{"formula": "Cu4Ca2GeAs3", "sg": "C222, No. 21", "case": "lead-on-arsenic substitution (PbAs) (4-fold site), substituted fraction x = 1/9", "xc": "HISS", "mean density of states in a window of roughly ±0.4 eV centred on EF [states/eV per atom]": 0.188}
{"formula": "GaBaSbF(100) slab", "sg": "P4/nmm, No. 129", "case": "7.2 Å thick film", "xc": "PET-MAD-S 1.6 (machine-learned potential)", "surface formation energy [J/m²]": 0.45}
{"formula": "AlNiCo2", "sg": "P4/mmm, No. 123", "case": "gallium-on-aluminum substitution (GaAl), substituted fraction x = 1/8", "xc": "GGA-PBEsol", "lattice parameter a [Å]": 3.452, "c [Å]": 3.688, "average distance from the dopant site to its 12 nearest neighbors [Å]": 2.498, "change in average atomic volume [%]": 0.121}
{"formula": "Fe8TiSc3", "sg": "R3m, No. 160", "case": "neutral iron vacancy (VFe) (site 4 of 4), 36-atom cell, μi = μi(pure element)", "xc": "PET-OMat-S (machine-learned potential)", "formation energy E_f [eV]": 2.55}